## NaCl-type HgS
r2SCAN+D3(BJ) results
remark: doubtful
ΔE relative to P3221: 148.6 meV atom⁻¹